Compound; Case; Method; Electronic density of states near the Fermi level (within about 0.2 eV) [states/eV per atom]
Al8Mo2Nb; thin film exposing the (100) face, about 14 Å thick, orientation given in the ordered crystal's axes, with titanium in place of the outermost aluminum; GGA-PBEsol; 0.417